{"formula": "m-hafnium oxide", "case": "Na_{Hf}, net magnetization 3 μB (q = +2), 2 μB (q = +1)", "xc": "r2SCAN + one-dimensional multiphonon theory with HSE06 coupling", "remark": "the spin is unsure; the same atoms are lower as another defect; one charge would lose its carrier to a band; the host also self-traps holes; from an extrapolated curve; such values missed their lab check badly, and real capture can be far faster", "direct multiphonon capture cross-section at 300 K (hole capture at charge +1) [cm²]": 3.4e-22}